Ru (space group P63/mmc), Cu-S pair (Cu on Ru's site and S on Ru's site), 96-site supercell, 2.36 Å apart, on lattice sites 2.71 Å apart, sharing 4 host neighbours; r²SCAN (remark: this method missed its lab check on indium's pairs in Cu and Ag); binding energy Eb (positive values indicate an attractive interaction): 0.116 eV
orthorhombic NiSi (space group Pnma), pair of off-center substitutional C atoms on Ni sites, MnP type structure, 96-site supercell, 3.23 Å apart, on lattice sites 3.34 Å apart, sharing 1 host neighbour, each C beside 4 Si and 1 Ni; r²SCAN (remark: not checked against measurements; may include binding to the vacancy beside C; the interaction reaches far, so further shells and periodic images may matter); binding energy Eb (positive values indicate an attractive interaction): -0.024 eV
Al (space group Fm-3m), W-O pair (W on Al's site and interstitial O), 108-site supercell; RPBE on rescaled r2SCAN geometries (remark: not checked against measurements; may not be converged with the k-mesh); Eb of the most stable configuration found (Eb > 0 for attraction): 0.041 eV
Mo (space group Im-3m), N-N pair (interstitial N), 108-site supercell, 2.49 Å apart, sharing 1 host neighbour, each N beside 4 Mo; RPBE on rescaled r2SCAN geometries (remark: not checked against measurements; the interaction reaches far, so further shells and periodic images may matter); binding energy Eb (positive values indicate an attractive interaction): -0.507 eV
cubic Cu (space group Fm3̄m), pair of substitutional Mn and Ru atoms on the Cu sublattice, 108-site supercell, 4.39 Å apart, on lattice sites 4.37 Å apart, sharing 2 host neighbours, parallel moments; PBEsol on rescaled r2SCAN geometries (remark: the same calculation in r2SCAN missed its lab check on indium's pairs in Cu and Ag); binding energy Eb (positive values indicate an attractive interaction): 0.043 eV
cubic Co (space group Fm3̄m), C_i-O_i defect pair, 108-site supercell, 2.58 Å apart, sharing 2 host neighbours, C beside 6 Co, O beside 6 Co, antiparallel moments; PBEsol on rescaled r2SCAN geometries (remark: not checked against measurements); binding energy Eb (positive values indicate an attractive interaction): -0.192 eV